amorphous indium gallium zinc oxide with an atomic ratio of In:Ga:Zn = 3:1:1, O atom (neighbours Ga at 1.85 Å (which has 4 O), In at 2.09 Å (6 O), In at 2.10 Å (6 O)), defect-free, quenched sample 1 by DFT-r2SCAN (remark: not checked against measurements; a learned potential made the glass) -> initial-state O 1s binding-energy shift (relative to its element's mean in the defect-free film) -0.49 eV